{"formula": "short-circuited SrIrO3/PbTiO3/SrIrO3 (001) capacitor with a tetragonal P4mm film and IrO2-terminated electrodes", "case": "17 cation planes thick, ending in PbO, cubic perovskite SrIrO3 strained to fit the film, abrupt single-domain model, planes counted from the interface that the polarization points away from", "xc": "r²SCAN+rVV10", "remark": "not checked against measurements", "Fermi-level density of states of cation layer 1 [per eV per cation]": 0.063, "Fermi-level density of states of cation layer 2 [per eV per cation]": 0.0074, "Fermi-level density of states of cation layer 3 [per eV per cation]": 0.0023, "Fermi-level density of states of cation layer 4 [per eV per cation]": 0.00049, "Fermi-level density of states of cation layer 5 [per eV per cation]": 5.3e-05, "Fermi-level density of states of cation layer 6 [per eV per cation]": 1.3e-05}
{"formula": "low-density amorphous InGaZnO4 (4.75 g/cm³) with an O vacancy", "case": "mean over O sites bonded to 1 In + 2 Ga", "xc": "r²SCAN", "remark": "a learned potential made the glass; not checked against measurements", "energy relative to the average O site, charge +2 [eV]": 0.13}